* PbGa₂O₅ (P2₁/c), wavelength: 355, thickness: 2000, diameter: 80, bias: 5, gap: HSE06, bands: semilocal: AMSET (on r2SCAN's bands) photodiode electron mobility μn 209.7 cm²/Vs, μh (photodiode) 2.3 cm²/Vs
* CsRb3Mg2I8 (Pm): HSE06 calculated minimum direct band gap 4.58 eV, bandgap calculated with spin–orbit coupling (SOC) 4.35 eV